First-principles data

r²SCAN predicts that Ti substituting for Al at the Σ7 (321)[1̄11] symmetric tilt grain boundary in CsCl-type NiAl (solute swapped for an Al atom 0.5 Å from the plane of the boundary, one per 0.92 nm² of boundary area) (remark: not checked against measurements) has an E_seg relative to a substitutional site in bulk NiAl (negative if bound) of -0.12 eV. r²SCAN predicts that P substituting for Ni at the coincidence interface of NiAl(110) with N-terminated wurtzite AlN(000-1) (substituting on the most compressed Ni site, one solute atom per 0.93 nm², matched at 8:11 surface cells, rotated by 12.4°, AlN strained by 3.7% and -2.7%) (remark: not checked against measurements; an idealized interface, with no sites tried inside the AlN) has an E_seg relative to a substitutional site in bulk NiAl (negative if bound) of -2.02 eV.